Calculated properties

## Ag5MnTe6 in C2/m
r²SCAN+rVV10 results
resistivity–mean free path product along the worst axis: 18.8 ×10⁻¹⁶ Ω m²
spin polarisation of the current: 43 %

## C11H11CdN3O8 in P-1
r²SCAN+rVV10 results
Pugh ratio (K/G): 2.76
v_l: 3.72 km/s
transverse wave speed c_T: 1.84 km/s
average elastic wave velocity v_m: 2.06 km/s
θ_D: 289 K
κ_min: 0.91 W/m·K

## SrCr5Se8 in Cm
DFT-r2SCAN results
saturation magnetisation μ_0M_s: 0.61 T
P(E_F): 100 %

## SrRhPdSnSb in P4/nmm
DFT-r2SCAN results
d(log moment)/d(log volume): 2.25
bulk modulus: 89.5 GPa